According to ωB97M-V//ωB97X-D3(BJ), the gas-phase silylation ScCl3 + Si2H6 → Sc(SiH3)Cl2 + SiH3Cl has a Eckart tunneling factor at the highest transition state (100 °C) of 1, a Eckart tunneling factor at the highest transition state (200 °C) of 1, a Eckart tunneling factor at the highest transition state (300 °C) of 1 and a Eckart tunneling factor at the highest transition state (400 °C) of 1.

According to optB88-vdW//rev-vdW-DF2, the reaction IrF6(g) + 7 AlI3(g) → IrAl(s) + 6 AlFI2(g) + 9/2 I2(g) (remark: this method missed its lab check, putting depositions too far uphill) has an electronic reaction energy of -6.88 eV, a reaction free energy with each gas at 1 bar (200 °C) of -8.68 eV, a reaction free energy with each gas at 1 bar (300 °C) of -9.04 eV and a reaction free energy with each gas at 1 bar (400 °C) of -9.40 eV.

According to HSE06 on r2SCAN+rVV10 geometries, rock salt GaN with Er on 8.33% of the cation sites (stress-free, one quasi-random Ga44Er4N48 cell) (remark: this method missed its lab check; 4f levels left out) has a calculated band gap (counting any defect levels) of 1.85 eV.

According to r²SCAN, O bound to a monovacancy in Mo (Im3̄m) (O at a site neighboring 5 Mo) (remark: not checked against measurements) has a binding energy of interstitial O to the vacancy (positive if they attract, without zero-point energy) of 2.73 eV and a binding energy of interstitial O to the vacancy (positive if they attract, with zero-point energy) of 2.71 eV.

According to r2SCAN ΔSCF on r2SCAN+rVV10 geometries, a surface Al atom (bonded to 5 O, and to F of the adsorbate; 1.8 Å below the adsorbate-free surface's top heavy atom) beside intact adsorbed SF4 on OH-terminated amorphous Al₂O₃ (7.2 OH nm⁻²) (θ = 0.90 nm⁻²) (remark: its lab check passed, but had no case like this; one small patch, and a learned potential made the glass; the surface is metastable, as it has a lower form; partly dissociated, with a bond stretched by over 18%; at best metastable, as a reacted form is lower) has a core-level Al 2p3/2 binding-energy shift (relative to the substrate's own line) of 0.84 eV, an initial-state part of the Al 2p3/2 shift (relative to the substrate's own line) of 0.61 eV and a final-state (screening) part of the Al 2p3/2 shift (relative to the substrate's own line) of 0.23 eV.

According to ωB97X-D3(BJ), the transition state of the gas-phase protolysis Rh(CH2CHCH2)3 + HN(CH3)2 → Rh(CH2CHCH2)2(N(CH3)2) + CH3CHCH2 (singlet PES) has a H-C distance (forming bond) of 1.32 Å and a H-C Mayer bond order (forming bond) of 0.67.

At the PBEsol ΔSCF on r2SCAN+rVV10 geometries level, an N atom (bonded to 2 H and C, and to Ru of the surface; donating an H bond to O) of intact adsorbed BuNH2 on Ru(0001), with a quarter layer of O in hcp hollows (2×2) (coverage 0.99 per nm²) (remark: not checked against measurements) shows a core-level N 1s binding-energy shift (relative to N bonded to 2 H and C in gaseous BuNH2, after adding the adsorbate-free surface's work function) of 0.12 eV.

According to HSE06 on r2SCAN geometries, an O atom (bonded to 1 In, 1 Ga and 1 Zn; 2.52 Å from the defect) at interstitial H (charge -1; as H on metal; nearest metals Zn at 1.6 Å, In at 2.3 Å, In at 2.6 Å, Ga at 3.4 Å and In at 3.6 Å) in amorphous In-Ga-Zn-O (In:Ga:Zn = 2:2:1) (remark: such values missed their lab check; a learned potential made the glass; usually not the lowest form at this charge) has a quadrupole coupling C_Q of ¹⁷O of 6.58 MHz.

At the r²SCAN level, the Mg_{Hf}-C_{O} associate in monoclinic HfO₂ (charge +2, at a 3-fold site of O, C1 symmetry, local vibrational mode: the 2nd highest of 3, mainly a stretch of O-C) (remark: its lab check passed, but had no case like this) shows an isotope shift of the harmonic wavenumber (¹³C in place of ¹²C at the defect's C) of -25.7 cm-1 and an isotope shift of the harmonic wavenumber (¹⁸O in place of ¹⁶O at an O 1.33 Å from the defect's C) of -20.3 cm-1.

According to PBE0-D3(BJ)//ωB97X-D3(BJ), the gas-phase dissociation GaMe(OAc) → GaMe + OAc (remark: not checked against measurements) has a bond dissociation energy at 0 K of 3.00 eV.

At the HSE06 on r2SCAN geometries level, a Ga atom (bonded to 5 O at 1.85 to 2.09 Å) in amorphous Ga2O3 (defect-free, quenched sample 4) (remark: such values missed their lab check; a learned potential made the glass; the sign means little, as η is near 1) shows a quadrupole coupling C_Q of ⁷¹Ga of 9.3 MHz.

At the binary-encounter-Bethe (BEB) theory on Hartree-Fock orbitals with an ωB97M-V threshold level, gaseous SiF2I (name: difluoroiodosilyl radical) (remark: not checked against measurements) shows an electron-impact ionization rate coefficient (Maxwellian electrons, kT = 2 eV) of 3.1e-16 m³/s, an electron-impact ionization rate coefficient (Maxwellian electrons, kT = 3 eV) of 2.3e-15 m³/s, an electron-impact ionization rate coefficient (Maxwellian electrons, kT = 5 eV) of 1.4e-14 m³/s and an electron-impact ionization rate coefficient (Maxwellian electrons, kT = 10 eV) of 6.6e-14 m³/s.

At the ωB97M-V//ωB97X-D3(BJ) level, the gas-phase dissociation Sn(OH)3⁺ → Sn(OH)2⁺ + OH (remark: not checked against measurements) shows a dissociation energy at 0 K of 3.17 eV.

At the HSE06 level, an Oᵢ center in hexagonal La₂O₃ (spin-1/2 defect with charge -1, near-C_2h configuration) (remark: this charge is never the stable one) shows a net spin on all the La atoms of -0.01 electrons and a net spin on all the O atoms of 1.01 electrons.

At the r²SCAN level, a Ga atom (bonded to 4 O; 3.65 Å from the defect) at interstitial H (charge +1; as a hydroxyl; nearest metals Zn at 2.4 Å, In at 2.6 Å, Zn at 2.6 Å, Zn at 2.8 Å and In at 2.9 Å) in a-InGaZnO₄ at a low density of 5.24 g/cm³ (remark: such values missed their lab check; a learned potential made the glass) shows a quadrupole coupling C_Q of ⁷¹Ga of 16.0 MHz and a field-gradient asymmetry η of 0.73.

At the rev-vdW-DF2//r2SCAN+rVV10 level, SiH2(NEt2)2 adsorbed on α-cristobalite SiO2(101) with 4.9 single silanols per nm² (non-dissociative adsorption, θ = 0.61 nm⁻²) (remark: the same calculation in r2SCAN+rVV10 missed its lab check) shows an adsorption energy (negative if bound) of -0.94 eV.

At the r2SCAN-D4/SMD//B3LYP-D4 level, the transformation of Si(OH)₃(OB(OH)₂) into S(O)₂(OH)(OB(OH)₂) by aqueous H₂SO₄ with Si(OH)₄ as the by-product (1 molar in pure water, molecules treated as undissociated, explicit solvent omitted) (remark: checked against only a few measurements) shows a Gibbs energy of reaction at 25 °C of 13.2 kJ/mol.

According to DD-r2SCAN, a Nb_{Mg} center in MgO (energetically preferred configuration in each charge state) (remark: not checked against measurements) has a relaxation volume (charge +3, Fermi level at the valence band top) of 11.4 Å³, a relaxation volume (charge +3, Fermi level at the conduction band bottom) of 42.5 Å³, a slope of the formation energy with tensile biaxial strain in the (001) plane (charge +3, Fermi level at the valence band top) of -180 meV/% and a slope of the formation energy with tensile strain under uniaxial stress along [110] (charge +3, Fermi level at the valence band top) of -84 meV/%.

According to HSE06 (partly with r2SCAN force constants) + T-matrix, Si on Be's site in wurtzite BeO (P63mc) (neutral) (remark: not checked against measurements) has a resonant phonon-scattering frequency of 3.4 THz.

At the ωB97M-V/SMD//B3LYP-D4 with 12 explicit outer waters level, the aqueous complexation reaction [TiF₂(H₂O)₄]⁺ + F⁻ = [TiF₃(H₂O)₃]⁰ + H₂O (remark: this method missed its lab check; the method's mean absolute error on like measurements is 1.8 log units) shows a log10 of the binding constant at 25 °C of 1.2 and a standard Gibbs energy of reaction at 25 °C of -6.6 kJ/mol.

According to r2SCAN on r2SCAN+rVV10 geometries, one NO molecule in hydrogenated amorphous silicon, with 10% H (modelled as H12Si108) (at one cell's lowest site, centred 2.33 Å from the nearest atom of the undisturbed glass, closest contact N to H 2.24 Å) (remark: not checked against measurements; a learned potential made the glass; the search can miss sites where the gas takes an electron or reacts; for the intact gas, which may also react with the glass) has a solution energy (from the free gas, negative if bound) of 0.03 eV.

According to PBE0-D3(BJ)//ωB97X-D3(BJ), the reaction BBr₂(g) → BBr(g) + Br(g) (remark: not checked against measurements) has a bond dissociation energy at 0 K of 3.09 eV.

At the binary-encounter-Bethe (BEB) theory on Hartree-Fock orbitals with an ωB97M-V threshold level, gaseous TaCl4I (name: tetrachloroiodotantalum) (remark: not checked against measurements; Hartree-Fock's electronic state may differ from DFT's) shows a peak total electron-impact ionization cross section of 20.1 Å² and an electron energy at the peak of the ionization cross section of 68 eV.

According to binary-encounter-Bethe (BEB) theory on Hartree-Fock orbitals with an ωB97M-V threshold, gaseous Se(SiH3) (name: (silyl)selenium) (remark: not checked against measurements) has a peak total electron-impact ionization cross section of 8.54 Å² and an electron energy at the peak of the ionization cross section of 58 eV.

According to r²SCAN, Si (Fd-3m) doped with 1.85 at.% substitutional Ge (9.2×10²⁰ cm⁻³) (without spin-orbit coupling, periodic arrangement of neutral dopant atoms, undoped bulk r2SCAN cell dimensions) (remark: not checked against measurements) has a calculated band gap of the undoped host of 0.779 eV and a calculated gap between the doped cell's filled and empty bands (at the sampled k-points) of 0.773 eV.

According to RPBE, a Sc_{Co} center in hcp Co (P6₃/mmc) has a local moment on the solute of -0.3 μB and a change in the total moment from the defect of -3.9 μB.

At the RPBE on rescaled r2SCAN geometries level, an isolated [100] nanowire with a diameter of 0.55 nm, made of PtAl (P2₁3) (Al₄Pt₄ per period, 8 atoms in total) (remark: partly reconstructed from the ideal cut) shows a density of states at the Fermi level of 0.493 states/(eV atom).

At the scalar-relativistic r2SCAN level, the isolated neutral Cl–Ag diatomic system (lowest electronic state obtained, classical binary collision, repulsive part of the potential only, silver on chlorine at rest, incident energy in the lab frame) (remark: not checked against measurements) shows a nuclear stopping cross section (at 404 eV) of 576 eV Å², a nuclear stopping cross section (at 1213 eV) of 1080 eV Å², a nuclear stopping cross section (at 4043 eV) of 1940 eV Å² and a nuclear stopping cross section (at 12128 eV) of 2830 eV Å².

According to rev-vdW-DF2, an ordered monolayer of the thiol C12H26S (R-SH → RS* + H*, R = dodecyl, H* on a surface anion) on unmodified AlN (101̄0) surface (2.59 × 10¹⁴ molecules/cm², 2 per cell) (remark: not checked against measurements) has a reaction energy per molecule (from the uncoated surface and the gas, negative if favourable) of -3.94 eV and a reaction energy per area (from the uncoated surface and the gas, negative if favourable) of -10.2 eV/nm².

At the r2SCAN+rVV10 level, a shorted capacitor of wurtzite AlN (0001) between N-ended MoN(0001) electrodes (8 cation planes thick, NiAs-type MoN strained to fit the film, abrupt single-domain model, at the interface that the polarization points toward) (remark: not checked against measurements; an electrode reconstructed) shows a distance from the film's outermost cations to the electrode's first plane of 1.81 Å, a buckling of the electrode's first plane of 0.26 Å, a Bader charge of the nearer half of the electrode of -8.18 e/nm², a mean Bader charge of the film's outermost N of -2.34 e and a greatest height of the film's N beyond its outermost cations of -0.52 Å.

At the RPBE//rev-vdW-DF2 level, the elementary step WOBr₄* + * → WOBr₃* + Br* on W(110) (remark: no saddle, as the path falls straight to the products; a reactant or product has no intact minimum) shows an energy of the proposed path's top relative to the gas-phase reactant of -3.34 eV.

At the ωB97M-V/SMD//B3LYP-D4 level, the second intermediate in the aqueous cleavage of the Si-O bond of SiF2-O in the ring SiF2O(SiH2O)2 (a cluster model of strained SiO2) by HF with H3O⁺ (3 further explicit waters, etchant at 1 mol/L, its parts already together, associative path; at this point: adduct) shows a Si-O Wiberg bond order (bond to the leaving group) of 0.33, an intrinsic atomic orbital charge on the central Si of 2.04 e and an intrinsic atomic orbital charge on the leaving O of -0.85 e.